At the r²SCAN+rVV10 with dielectric-dependent hybrid r²SCAN band edges level, ZnGeP₂(101) on CuGaSe₂(101), fit 2 (remark: this method missed its lab check) shows a valence offset (film less substrate) of 0.09 eV.

According to r²SCAN+rVV10 with HSE06 band edges, BaTe(100) on rhombohedral LaAlO₃(01-12) has a valence offset (film less substrate) of 1.93 eV and a conduction offset (film less substrate) of -1.31 eV.